* a 5-atom Re cluster on β-Si3N4(10-10) with 4.5 NH2 and 4.5 NH per nm², unreacted with the surface: r2SCAN+rVV10 (remark: this method missed its lab check; may include a change of the surface itself; rests on an intact structure that is metastable against reacting with the surface) total energy difference, heaped or upright configuration minus flat-lying configuration -2.92 eV